DFT results

LAK ΔSCF on r2SCAN geometries gives an O atom (of a hydroxyl; neighbours Zn at 2.07 Å (which has 5 O), In at 2.30 Å (5 O); H at 0.971 Å; 0.97 Å from the defect) at interstitial H (charge -1; as a hydroxyl; nearest metals Zn at 2.4 Å, Ga at 2.4 Å, Zn at 2.5 Å, In at 2.7 Å and In at 2.8 Å) in amorphous InGaZnO4 (a-InGaZnO4) (remark: a learned potential made the glass; metals trap two of the electrons, and in HSE06 such forms are almost never as stable as charge +1; without the cell's charged background, about 0.2 eV higher per unit of positive charge) an O 1s BE shift vs. mean O BE of the defect-free film of 0.74 eV.